HSE06 gives TiWVC3 (space group P3m1, no. 156) a density of states within about 0.2 eV of the Fermi level of 0.351 states/eV per atom, a shear modulus (Hill average) of 224.7 GPa, a Young's modulus (Hill average) of 552.4 GPa, an elastic constant C11 of 634.0 GPa, an elastic constant C12 of 173.5 GPa and an elastic constant C13 of 213.2 GPa.

PBEsol gives CaSn2Sb (space group P4/mmm, no. 123) (biaxially strained by -1.5% in the (001) plane) a density of states within about 0.2 eV of the Fermi level of 0.492 states/eV per atom and a mean in-plane stress, positive in tension of -1.547 GPa.